In the lab, VCl2 (P-3m1) shows a Néel temperature of 36 K.
Task: estimate the r²SCAN linear response, Monte Carlo result for vanadium(II) chloride (No. 51).
Answer: Néel temperature by linear response 277 K